DFT results

According to HSEsol, FePt2 (P63/mmc) has a density of states within about 0.2 eV of the Fermi level of 0.369 states/eV per atom, a spin polarisation near the Fermi level of -32.17 % and a largest spin moment on one atom of 3.661 μB.